monoclinic hafnium oxide (P2_1/c, monoclinic), Y_Hf–N_O center
functional: DFT-r2SCAN
energy of the lowest-lying structure found with net charge -2 and pair distance 4.6 Å, referenced to the closest pair: -0.21 eV
energy of the lowest-lying structure found with net charge -2 and pair distance 4.92 Å, referenced to the closest pair: -0.26 eV

gallium arsenide (GaAs), Te_As–Mg_Ga center
functional: DFT-r2SCAN
energy of the lowest-lying structure found with net charge 0 and pair distance 4.7 Å, referenced to the closest pair: 0.19 eV

tetragonal rutile tin dioxide, In_Sn–Al_Sn center
functional: DFT-r2SCAN
energy of the lowest-lying structure found with net charge -2 and pair distance 4.76 Å, referenced to the closest pair: -0.09 eV

bixbyite yttrium oxide, V_O–Ge_Y center
functional: DFT-r2SCAN
energy of the lowest-lying structure found with net charge +3 and pair distance 4.0 Å, referenced to the closest pair: 1.15 eV
energy of the lowest-lying structure found with net charge +3 and pair distance 4.22 Å, referenced to the closest pair: 1.30 eV
energy of the lowest-lying structure found with net charge +3 and pair distance 4.47 Å, referenced to the closest pair: 1.12 eV
energy of the lowest-lying structure found with net charge +3 and pair distance 4.49 Å, referenced to the closest pair: 1.10 eV
energy of the lowest-lying structure found with net charge +3 and pair distance 4.5 Å, referenced to the closest pair: 1.18 eV
energy of the lowest-lying structure found with net charge +3 and pair distance 4.51 Å, referenced to the closest pair: 1.24 eV

bixbyite indium oxide, V_O–V_O center
functional: DFT-r2SCAN
energy of the lowest-lying structure found with net charge +4 and pair distance 4.13 Å, referenced to the closest pair: 0.48 eV
energy of the lowest-lying structure found with net charge +4 and pair distance 4.33 Å, referenced to the closest pair: 0.34 eV
energy of the lowest-lying structure found with net charge +4 and pair distance 4.37 Å, referenced to the closest pair: 0.23 eV
energy of the lowest-lying structure found with net charge +4 and pair distance 4.5 Å, referenced to the closest pair: 0.06 eV
energy of the lowest-lying structure found with net charge +4 and pair distance 4.54 Å, referenced to the closest pair: -0.07 eV
energy of the lowest-lying structure found with net charge +4 and pair distance 4.64 Å, referenced to the closest pair: -0.23 eV

4H-silicon carbide (P6_3mc, hexagonal), Mg_Si–B_Si center
functional: DFT-r2SCAN
remark: B_Si–Mg_Si can rearrange into a lower defect
energy of the lowest-lying structure found with net charge -3 and pair distance 4.36 Å, referenced to the closest pair: -0.30 eV

beta-Ga2O3 (C2/m), S on O's site next to Zn on Ga's site
functional: DFT-r2SCAN
energy of the lowest-lying structure found with net charge -1 and pair distance 3.3 Å, referenced to the closest pair: 0.24 eV
energy of the lowest-lying structure found with net charge -1 and pair distance 3.55 Å, referenced to the closest pair: 0.23 eV
energy of the lowest-lying structure found with net charge -1 and pair distance 4.29 Å, referenced to the closest pair: 0.32 eV
energy of the lowest-lying structure found with net charge -1 and pair distance 4.49 Å, referenced to the closest pair: 0.27 eV

silicon (Si), V_Si–V_Si center
functional: DFT-r2SCAN
energy of the lowest-lying structure found with net charge 0 and pair distance 4.52 Å, referenced to the closest pair: 1.86 eV
energy of the lowest-lying structure found with net charge 0 and pair distance 5.45 Å, referenced to the closest pair: 2.04 eV

monoclinic ZrO2 (P21/c), Nb on Zr's site next to a vacancy of Zr
functional: DFT-r2SCAN
energy of the lowest-lying structure found with net charge -3 and pair distance 4.56 Å, referenced to the closest pair: 0.64 eV

indium phosphide (InP), N_P–Mg_In center
functional: DFT-r2SCAN
energy of the lowest-lying structure found with net charge -1 and pair distance 4.9 Å, referenced to the closest pair: 0.40 eV

C (Fd-3m), Ge on C's site next to S on C's site
functional: DFT-r2SCAN
energy of the lowest-lying structure found with net charge +2 and pair distance 2.52 Å, referenced to the closest pair: -0.91 eV
energy of the lowest-lying structure found with net charge +2 and pair distance 2.95 Å, referenced to the closest pair: -0.85 eV
energy of the lowest-lying structure found with net charge +2 and pair distance 3.56 Å, referenced to the closest pair: -0.75 eV

gallium nitride (GaN), Cd_Ga–B_Ga center
functional: DFT-r2SCAN
energy of the lowest-lying structure found with net charge -1 and pair distance 4.5 Å, referenced to the closest pair: 0.22 eV